Calculated properties

- tetragonal Nb₄N₃: r2SCAN+rVV10 density 8.30 g/cm^3, energy relative to competing phases 76 meV/atom, cohesive energy per atom 7.13 eV atom⁻¹, D(EF) 0.35 per eV per atom [measured: NbN0.75 (alloy, tetragonal, I4/mmm): density 8.32 g/cm³ (300 K, 42.9 at.% N)]
- tolovkite (IrSbS) in P2₁3, cubic: r2SCAN density 10.25 g/cm^3, energy relative to competing phases -109 meV/atom, cohesive energy per atom 4.77 eV atom⁻¹ [measured: density 10.5 g/cm³ (tolovkite)]
- Cs₂TcF₆ in P-3m1, trigonal: r2SCAN density 4.68 g/cm^3, energy relative to competing phases -63 meV/atom, cohesive energy per atom 4.32 eV atom⁻¹
- SrO₂ in Immm, orthorhombic: r2SCAN density 4.36 g/cm^3, energy relative to competing phases 23 meV/atom, cohesive energy per atom 4.57 eV atom⁻¹ [measured: SrO2 (tetragonal, I4/mmm): density 4.78 g/cm³ (298 K)]
- V₂C in P-3m1, trigonal: r2SCAN density 5.83 g/cm^3, energy relative to competing phases 12 meV/atom, D(EF) 0.36 per eV per atom [measured: density 5.75 g/cm³ (Mo2C type, x-ray)]
- Ge4Se3S in P-1: r2SCAN+rVV10 density 5.04 g/cm^3, energy relative to competing phases 31 meV/atom, cohesive energy per atom 3.65 eV atom⁻¹
- CaBr₂·2H₂O in Pbcn, orthorhombic: r2SCAN+rVV10 density 2.73 g/cm^3, energy relative to competing phases 8 meV/atom, cohesive energy per atom 3.74 eV atom⁻¹
- Al2Si2O5(OH)4 in P1: r2SCAN+D4 density 2.64 g/cm^3, energy relative to competing phases 9 meV/atom [measured: density 2.6 g/cm³ (kaolinite)]
- wolframite-type ScTaO₄: r2SCAN+D4 density 6.94 g/cm^3, energy relative to competing phases -73 meV/atom
- K₃TiSe₃ in C2/m, monoclinic: r2SCAN+rVV10 density 3.04 g/cm^3, energy relative to competing phases 6 meV/atom, cohesive energy per atom 3.67 eV atom⁻¹
- antiperovskite La₃AlN: r2SCAN density 5.73 g/cm^3, energy relative to competing phases -65 meV/atom, cohesive energy per atom 4.92 eV atom⁻¹, D(EF) 0.46 per eV per atom
- In₄As₃Te in I-42m, tetragonal: r2SCAN+rVV10 density 5.43 g/cm^3, energy relative to competing phases 109 meV/atom, cohesive energy per atom 3.06 eV atom⁻¹, D(EF) 0.30 per eV per atom